Computed values

| Crystal | Symmetry | System | Theory | Remark | Surface formation energy [J m⁻²] |
|---|---|---|---|---|---|
| ZrTiMoPd(110) | F-43m | d_slab = 6.8 Å | DFT (PBEsol) | - | 2.24 |
| MnFeCoNi(100) | I-4m2 | d_slab = 6.9 Å | DFT (r2SCAN) | doubtful: it includes the strain energy of another functional's geometry | 1.74 |
| Ba7GaBi2O2(100) | I4/mmm | d_slab = 7.9 Å | AM05 | doubtful: it includes the strain energy of another functional's geometry | 0.61 |
| TiNi2CuAl2(010) | Amm2 | d_slab = 6.3 Å | DFT (r2SCAN) | - | 1.63 |
| Sc3IrRh2Sn3(10-10) | P-62m | d_slab = 6.4 Å | r2SCAN+SOC | doubtful: it includes the strain energy of another functional's geometry | 1.51 |
| Ra2Sn(111) | Fm-3m | d_slab = 14.7 Å | PET-MAD-S 1.6 (machine-learned potential) | - | 0.27 |
| NbW2Mo8(100) | C2/m | d_slab = 5.6 Å | hybrid DFT (HSE06) | doubtful: it includes the strain energy of another functional's geometry | 3.99 |
| rutile MgF2(110) | - | d_slab = 13.1 Å | AM05 | - | 0.67 |
| La2NiTiO6(11-20) | R-3 | d_slab = 11.1 Å | DFT (PBEsol) | not the ground state | 1.07 |
| ZrCoCu2(100) | I4/mmm | d_slab = 3.6 Å | hybrid DFT (HSE06) | doubtful: it includes the strain energy of another functional's geometry | 1.87 |
| Ca6Pd2Ge | P-62m | (10-10) surface, 13.4 Å film | BEEF-vdW | doubtful: it includes the strain energy of another functional's geometry | 0.57 |
| Ti4CoSn | P4/mcc | (101) surface, 4.0 Å film | DFT (r2SCAN) | - | 1.61 |
| InTeS(010) | Cmcm | d_slab = 13.8 Å | SevenNet-0 (machine-learned potential) | - | 0.36 |
| W2MoN3 | P-6m2 | (11-20) surface, 5.7 Å film | r2SCAN+rVV10 | doubtful: it includes the strain energy of another functional's geometry | 2.27 |
| Fe3PdNi6 | P21/m | (001) surface, 8.2 Å film | hybrid DFT (HSE06) | doubtful: it includes the strain energy of another functional's geometry | 1.64 |
| Co2PtNiAl2(110) | P4mm | d_slab = 5.9 Å | vdW-DF2 | doubtful: it includes the strain energy of another functional's geometry | 1.42 |
| NaLiTe(010) | Pnma | d_slab = 9.1 Å | GAM | - | 0.31 |
| Nb4InC2Se | P-6m2 | (11-20) surface, 8.1 Å film | HSEsol | doubtful: it includes the strain energy of another functional's geometry | 2.33 |
| Mg2Y3Ag(110) | P4/mmm | d_slab = 10.4 Å | DFT (PBEsol) | - | 1.09 |
| Cu2AlTeSe2(110) | Cmc2_1 | d_slab = 11.9 Å | WC | doubtful: it includes the strain energy of another functional's geometry | 0.43 |
| Cs2CaCd2S4 | C2/m | (010) surface, 8.4 Å film | DFT (r2SCAN) | - | 0.54 |
| Ga5AlN3Sb3(010) | Cm | d_slab = 5.6 Å | hybrid DFT (HSE06) | - | 0.51 |
| CoIn6Bi2(10-10) | P-62m | d_slab = 20.7 Å | r2SCAN+rVV10 | doubtful: the cells may differ in a second way, such as a distortion that only some of them made, so their differences needn't come from the stated change | 0.46 |
| Co4PtNi | Pmm2 | (110) surface, 8.2 Å film | DFT-LDA | doubtful: it includes the strain energy of another functional's geometry | 2.66 |
| ThNiAl(10-10) | P-62m | d_slab = 12.0 Å | HISS+SOC | doubtful: it includes the strain energy of another functional's geometry | 1.66 |
| NbAs2(100) | C2/m | d_slab = 12.2 Å | DFT (r2SCAN) | - | 1.55 |
| Heusler Rh2CuSn | Fm-3m | (110) surface, 4.3 Å film | PET-OMat-S (machine-learned potential) | - | 1.49 |
| Zr2PtGe2 | P4/mbm | (100) surface, 13.1 Å film | DFT (PBEsol) | - | 1.82 |
| Ba2V2O7(110) | C2/m | d_slab = 18.5 Å | DFT (PBEsol) | doubtful: the cells may differ in a second way, such as a distortion that only some of them made, so their differences needn't come from the stated change | 0.41 |
| Au4In(100) | I4/m | d_slab = 13.2 Å | DFT-LDA | doubtful: it includes the strain energy of another functional's geometry | 1.12 |
| Ba4SiCl4 | C2/m | (001) surface, 9.7 Å film | r2SCAN+D3(BJ)-ATM | - | 0.18 |
| MgYPt2Si2(11-20) | P-3m1 | d_slab = 10.5 Å | r2SCAN+SOC | - | 1.53 |